Simulation summary

Ta2GaC MAX phase (P63/mmc), -1.2% uniaxial strain along [1-100] by DFT (PBEsol) → calculated bandgap 0.00 eV
HgGaSSe (R3m, No. 160) by MGGAC → calculated bandgap 0.00 eV
Ba4AsBiO (I4mm) by r2SCAN meta-GGA → calculated bandgap 0.93 eV
Zr2Se (P63/mmc, No. 194), +1.5% (11-20) biaxial strain, out-of-plane dimension fixed by TPSS → calculated bandgap 0.00 eV